Calculated properties

A P atom (bonded to 4 In at 2.60 to 2.69 Å; 2.6 Å from the defect's centre; 1.6 Å into the InP from the interface) at an In dangling bond (backed by two P and one O) (charge +1; 0.6 Å into the InP from the interface) in a stack of In-terminated InP(001) capped with Al2O3 was studied in HSE06 hybrid DFT (remark: one small model of the interface; the defect has rebonded away from its first site), where its q_IAO(P) in the ground state equals -0.34 e.